aluminum monophosphide (space group I4mm) was studied in OFR2, where its computed band-gap energy equals 0.0 eV. Measurements on AlP (cubic, F-43m) find a band gap of 2.4 eV (298 K).
CuPt6Sb (space group Fm-3m) was studied in SG4, where its bulk modulus equals 246 GPa.
Within r²SCAN+SOC, Al3ZnRu2 (space group Cmmm) is found to have a computed band-gap energy of 0.0 eV.
Ru3W (space group P63/mmc) was studied in HSE06 hybrid DFT, where its computed band-gap energy equals 0.0 eV.
Within DFT (PBEsol), Mn3WMo2Nb3Ta3 (space group Imm2) is found to have a formation enthalpy of -0.1 eV atom⁻¹.
MoTa2NbC4 (space group P4/mmm) was studied in SevenNet-l3i5 (machine-learned potential), where its wavenumber of the lowest-lying optical phonon at the Brillouin zone centre (negative if imaginary) equals -163.4 cm⁻¹.
Within MACE-MPA-0 (machine-learned potential), AlPt3Sc2 (space group R-3m) is found to have an atomic volume of 17 Å³ per atom.
Within r²SCAN+D3(BJ), HfSeH2 (space group R-3m) is found to have a hole effective mass (harmonic mean over directions) of 0.584 m₀.
Within DFT (PBEsol), CoCa4 (space group Pm-3m) (remark: without LO-TO splitting) is found to have a top zone-centre optical mode of 203 cm⁻¹.
Within HSE06 hybrid DFT, SnCdPbS3 (space group P3m1) (-0.75% (0001) biaxial strain) is found to have an out-of-plane strain ε_⊥ for the (0001) orientation of 0.758 %.
ZrGeS3Se (space group Cmc21) was studied in vdW-DF3-opt1, where its atomic volume equals 22 Å³ per atom.
zirconium(IV) telluride (space group R-3m) (uniaxially strained by -1.2% along [11-20]) was studied in rVV10, where its atomic volume equals 32 Å³ per atom.